With r²SCAN, we obtain for YAgSeS (P21) a highest infrared-active longitudinal optical mode frequency of 312 cm-1.
Calculations on conduction-band electrons in YSc₃(BO₃)₄ (R32, No. 155) with HSE06 + SOC (remark: The electrons are so heavy that they may hop rather than move in bands, which the calculation assumes) yield a Seebeck coefficient (1e+18 cm⁻³ doping, 600 K) of -818 uV/K, a Seebeck coefficient (1e+19 cm⁻³ doping, 600 K) of -620 uV/K, a Seebeck coefficient (1e+20 cm⁻³ doping, 600 K) of -421 uV/K and a Seebeck coefficient (1e+21 cm⁻³ doping, 600 K) of -220 uV/K.